Task: estimate the DFT (r2SCAN) result for tetragonal K3ZnH5 [I4/mcm].
Answer: D_calc 2.01 g/cm3, formation energy with respect to competing phases -1 meV per atom and cohesive energy (E_coh) 2.06 eV/atom

Q: What does DFT (r2SCAN) give for NaBi7Cu7RuO8Se8 [Pm]?
A: The formation energy per atom is -0.7 eV/atom.

Q: What does DFT (r2SCAN) give for a (1 0 1)-oriented surface of orthorhombic MgSe2 [Pnnm]?
A: The IP is 5.7 eV.

Task: estimate the hybrid DFT (HSE06) result for Ba8Sr8Y8Al5Si3O37N3 [P1].
Answer: computed band gap 4.2 eV